{"formula": "pristine Si0.5Ge0.5(100) with tilted dimers in a p(2×2) arrangement", "case": "SiH3Cl adsorbed, 1.22 nm² supercell", "xc": "r2SCAN+rVV10", "remark": "one random arrangement of the alloy", "shortest chlorine–silicon distance, from the molecule to the surface [Å]": 2.66}